With DFT (LDA), we obtain for SnSi4CGe4 (space group R3m) (at 3 GPa) a cell volume per atom of 19.2 Å³/atom.